Calculated properties

r²SCAN run on K16BiV15O48 (space group Pm, #6) finished: theoretical density = 3.10 g/cm^3, formation energy with respect to competing phases = 25 meV atom⁻¹, cohesive energy Ec = 5.23 eV per atom
r²SCAN run on Pd7Se4 (space group P21212, #18) finished: theoretical density = 9.12 g/cm^3, formation energy with respect to competing phases = -6 meV atom⁻¹, cohesive energy Ec = 3.83 eV per atom, density of states at the Fermi energy = 0.44 per eV per atom; vs lab value: density = 9.39 g/cm³ (annealed at 405 C)
r²SCAN run on W3TcSi8 (space group Cmcm) finished: theoretical density = 9.10 g/cm^3, formation energy with respect to competing phases = 31 meV atom⁻¹, cohesive energy Ec = 5.96 eV per atom, density of states at the Fermi energy = 0.18 per eV per atom
r²SCAN run on CsNi4P3 (space group P4/mmm, #123) finished: theoretical density = 5.62 g/cm^3, formation energy with respect to competing phases = 47 meV atom⁻¹, cohesive energy Ec = 4.21 eV per atom, density of states at the Fermi energy = 0.60 per eV per atom
r²SCAN run on V2B3 (space group Cmcm), no spin finished: theoretical density = 5.42 g/cm^3, cohesive energy Ec = 6.43 eV per atom, density of states at the Fermi energy = 0.386 per eV per atom
r²SCAN run on YNbN2 (space group P63/mmc) finished: theoretical density = 7.16 g/cm^3, formation energy with respect to competing phases = 0 meV atom⁻¹, cohesive energy Ec = 6.68 eV per atom
r²SCAN run on W5Ni2Rh3Ir6 (space group Pm) finished: theoretical density = 18.41 g/cm^3, formation energy with respect to competing phases = 15 meV atom⁻¹, cohesive energy Ec = 7.05 eV per atom, density of states at the Fermi energy = 0.61 per eV per atom
r²SCAN run on ScHf2IrGe2 (space group Cmcm, #63) finished: theoretical density = 11.03 g/cm^3, formation energy with respect to competing phases = 27 meV atom⁻¹, cohesive energy Ec = 6.15 eV per atom, density of states at the Fermi energy = 0.50 per eV per atom
r2SCAN+U+rVV10 run on CuZr2O5 (space group P21/c, #14) finished: theoretical density = 5.95 g/cm^3
r2SCAN+rVV10 run on Y4PbSb3 (space group I4/mmm) finished: theoretical density = 6.47 g/cm^3, formation energy with respect to competing phases = 52 meV atom⁻¹, cohesive energy Ec = 4.79 eV per atom, density of states at the Fermi energy = 0.33 per eV per atom
r²SCAN run on Mn8SnC4 (space group I4/m, #87) finished: theoretical density = 6.84 g/cm^3, formation energy with respect to competing phases = 44 meV atom⁻¹, cohesive energy Ec = 4.62 eV per atom, density of states at the Fermi energy = 0.33 per eV per atom
r²SCAN run on BeThPO4N (space group P21/c, #14) finished: theoretical density = 6.31 g/cm^3, formation energy with respect to competing phases = 46 meV atom⁻¹, cohesive energy Ec = 6.49 eV per atom
r²SCAN run on Ni4Al3Si (space group P21, #4) finished: theoretical density = 6.07 g/cm^3, formation energy with respect to competing phases = 1 meV atom⁻¹, density of states at the Fermi energy = 0.26 per eV per atom
r²SCAN run on Heusler Ru2HfSn (space group Fm-3m) finished: theoretical density = 12.63 g/cm^3, formation energy with respect to competing phases = -153 meV atom⁻¹, cohesive energy Ec = 6.24 eV per atom
PBEsol run on Li6CdZn5V5SbO24 (space group P1) finished: theoretical density = 3.67 g/cm^3
r²SCAN run on Sr3Al2Si3O12 (space group Ia-3d, #230) finished: theoretical density = 4.39 g/cm^3, formation energy with respect to competing phases = 82 meV atom⁻¹, cohesive energy Ec = 6.24 eV per atom
r²SCAN run on Zn3GeAs2S2 (space group P-4m2) finished: theoretical density = 4.76 g/cm^3, cohesive energy Ec = 3.05 eV per atom
r²SCAN run on Be6BCl3F12 (space group R3m, #160) finished: theoretical density = 2.13 g/cm^3, formation energy with respect to competing phases = 16 meV atom⁻¹, cohesive energy Ec = 5.03 eV per atom
r2SCAN+rVV10 run on Bi2Nb4O13 (space group Cmc21, #36) finished: theoretical density = 7.01 g/cm^3, formation energy with respect to competing phases = 48 meV atom⁻¹, cohesive energy Ec = 6.13 eV per atom
r²SCAN run on CsVN2 (space group Fd-3m, #227) finished: theoretical density = 4.89 g/cm^3, formation energy with respect to competing phases = -198 meV atom⁻¹, cohesive energy Ec = 4.70 eV per atom
r2SCAN+rVV10 run on Be3TeSe2 (space group P61, #169) finished: theoretical density = 4.61 g/cm^3, formation energy with respect to competing phases = 37 meV atom⁻¹, cohesive energy Ec = 4.01 eV per atom
r2SCAN+rVV10 run on CdAl3PbAs5 (space group P1, #1) finished: theoretical density = 5.13 g/cm^3, formation energy with respect to competing phases = 55 meV atom⁻¹, cohesive energy Ec = 3.46 eV per atom
vdW-DF3-opt2 run on dialuminum trisulfide (Al2S3) (space group P31c, #159) finished: theoretical density = 2.49 g/cm^3, formation energy with respect to competing phases = 36 meV atom⁻¹; vs lab value: Al2S3 (wurtzite, P63mc): density = 2.55 g/cm³
r²SCAN run on NaAl3Si2F18 (space group P-3m1, #164) finished: theoretical density = 2.41 g/cm^3, formation energy with respect to competing phases = 55 meV atom⁻¹, cohesive energy Ec = 5.11 eV per atom
r²SCAN run on ordered ZnSn0.5Si0.5As2 (space group I-4, #82) finished: theoretical density = 5.14 g/cm^3, formation energy with respect to competing phases = 7 meV atom⁻¹, cohesive energy Ec = 3.06 eV per atom
r²SCAN run on Ag3ReO4Te (space group P212121, #19) finished: theoretical density = 5.74 g/cm^3, cohesive energy Ec = 4.20 eV per atom
r²SCAN run on Ti2PbO (space group Cmcm, #63) finished: theoretical density = 7.75 g/cm^3, cohesive energy Ec = 5.05 eV per atom, density of states at the Fermi energy = 0.467 per eV per atom
r2SCAN+rVV10 run on Tl2Ti2O7 (space group Fd-3m, #227) finished: theoretical density = 7.93 g/cm^3, formation energy with respect to competing phases = 79 meV atom⁻¹, cohesive energy Ec = 5.30 eV per atom
r2SCAN+rVV10 run on CsCuSiS3 (space group P21, #4) finished: theoretical density = 3.41 g/cm^3, cohesive energy Ec = 4.07 eV per atom
r2SCAN+rVV10 run on Si3O3(PO4)2 (space group P-3c1, #165) finished: theoretical density = 2.64 g/cm^3, formation energy with respect to competing phases = 23 meV atom⁻¹, cohesive energy Ec = 6.03 eV per atom
r2SCAN+rVV10 run on YScSe3 (space group Fddd, #70) finished: theoretical density = 4.74 g/cm^3, formation energy with respect to competing phases = 25 meV atom⁻¹, cohesive energy Ec = 5.38 eV per atom
r²SCAN run on Hf9C4N6 (space group C2/c, #15) finished: theoretical density = 12.17 g/cm^3, formation energy with respect to competing phases = 26 meV atom⁻¹, cohesive energy Ec = 7.71 eV per atom, density of states at the Fermi energy = 0.12 per eV per atom